Calculated properties

Q: What does GGA-PBEsol give for EuTe in Fm-3m?
A: The magnetic moment per atom is 3.48 Bohr magnetons per atom.

Task: estimate the r2SCAN+rVV10 result for monoclinic Ta₂LuLaS₈ in Cm.
Answer: ΔEf -1.55 eV/atom

Task: estimate the SevenNet-0+D3(BJ) (machine-learned potential) result for cubic AlSrLi₃Te₄ in P-43m (remark: without LO-TO splitting).
Answer: highest Γ-point phonon frequency 369 cm^-1

Task: estimate the HSE03 result for cubic BiFeSrBaO₆ in F-43m (remark: not the ground state).
Answer: largest local magnetic moment (spin contribution) 3.121 μB

Q: What does PBE0@PBE give for a sheet of InGaSe2?
A: The computed energy band gap is 3.13 eV.

Q: What does GGA-PBEsol give for beta-pyrochlore Os₂CsO₆ (+1.5% biaxial strain in the (001) plane)?
A: The N(E) within ~0.4 eV of EF is 0.608 states/eV per atom, the E_strained − E_unstrained is 4.967 meV atom⁻¹ and the average in-plane stress (σxx + σyy)/2 (tensile > 0) is 3.792 GPa.

Task: estimate the PBE+U result for orthorhombic Ga₃Ru₂EuEr₂ in Cmcm (remark: 4f levels left out).
Answer: computed lowest unoccupied minus highest occupied band energy on the Brillouin-zone sampling grid (can exceed the band gap, 0 if smaller than 0.1 eV) 0.00 eV

Task: estimate the HSE result for trigonal VGaRb₄F₁₂ in P-3m1 (-3% uniaxial strain along [0001]).
Answer: computed energy band gap 2.71 eV

Task: estimate the PET-OMAD-S (machine-learned potential) result for ZnO (+1.5% biaxial strain in the (11-20) plane).
Answer: E_strained − E_unstrained 2.918 meV atom⁻¹ and average in-plane stress (σxx + σyy)/2 (tensile > 0) 2.703 GPa

Q: What does revPBE give for hexagonal Al₅CuAg₄ in P-6m2?
A: The N(E) within ~0.2 eV of EF is 0.260 states/eV per atom.

Task: estimate the GGA-PBEsol result for trigonal ZrSi₅Ge₆ in P3m1.
Answer: volume per atom 23.0 Å^3/atom

Q: What does HSE06@PBE give for monoclinic Mo₃WO₁₂ in Pm (+2% biaxial strain in the (001) plane)?
A: The computed energy band gap is 3.27 eV.